Computed values

According to DFT (r2SCAN), MnFeCo2Ni2GaGe (P-4m2) has a shear elastic modulus of 82 GPa and a Young's modulus E of 212 GPa. According to r2SCAN+rVV10, W3TeSe5 (R3m) has a shear elastic modulus of 37 GPa and a Young's modulus E of 89 GPa. At the DFT (r2SCAN) level, LaPd3Se4 (Pm-3n) shows a shear elastic modulus of 28 GPa and a Young's modulus E of 75 GPa. At the DFT (r2SCAN) level, MgZn5BeAl10GeO24 (Cm) shows a shear elastic modulus of 109 GPa and a Young's modulus E of 279 GPa. At the DFT (r2SCAN) level, KBaSnNbO6 (F-43m) shows a shear elastic modulus of 108 GPa and a Young's modulus E of 268 GPa. At the DFT (r2SCAN) level, Ta14NbSn (Cmmm) shows a shear elastic modulus of 58 GPa and a Young's modulus E of 158 GPa. At the DFT (r2SCAN) level, Sr2Al2C2O (R-3m) shows a shear elastic modulus of 90 GPa and a Young's modulus E of 214 GPa. According to DFT (r2SCAN), ZnMn2O3 (C2/m) has a shear elastic modulus of 62 GPa and a Young's modulus E of 167 GPa. At the DFT (r2SCAN) level, KTa7Nb2C9 (P4/mmm) shows a shear elastic modulus of 95 GPa and a Young's modulus E of 245 GPa. At the DFT (r2SCAN) level, Y2SiO4Te (Pbcm) shows a shear elastic modulus of 59 GPa and a Young's modulus E of 151 GPa. According to DFT (r2SCAN), Al3H4F5 (C2/c) has a shear elastic modulus of 55 GPa and a Young's modulus E of 114 GPa. At the r2SCAN+D4 level, GaSbSe (Pbam) shows a shear elastic modulus of 14 GPa and a Young's modulus E of 35 GPa. At the DFT (r2SCAN) level, Zr3Re5Os (R-3) shows a shear elastic modulus of 73 GPa and a Young's modulus E of 201 GPa. According to DFT (r2SCAN), dicalcium diarsenate (P-1) has a shear elastic modulus of 47 GPa and a Young's modulus E of 120 GPa. According to DFT (r2SCAN), Pd2B (Pbcn) has a shear elastic modulus of 49 GPa and a Young's modulus E of 134 GPa. At the DFT (r2SCAN) level, Hf5Ti2N8 (Cmmm) shows a shear elastic modulus of 154 GPa and a Young's modulus E of 382 GPa.